{"compound": "F8 Pb1 Sn1", "space_group": "Cmmm", "system": "anion: F", "method": "optB86b-vdW", "energy change on hydrolysis to give HF [eV per H₂O]": -1.50}
{"compound": "F6 Hf1 Zn1", "space_group": "R-3", "method": "r²SCAN", "remark": "the crystal is unstable", "energy change on hydrolysis to give HF [eV per H₂O]": 0.17}
{"compound": "As1 Br1 F8 S1", "space_group": "P2_1", "system": "anion: F", "method": "r²SCAN+D4", "energy change on hydrolysis to give HF [eV per H₂O]": -0.88}
{"compound": "F6 Ti1 Zn1", "space_group": "R-3", "method": "r²SCAN", "energy change on hydrolysis to give HF [eV per H₂O]": 0.56}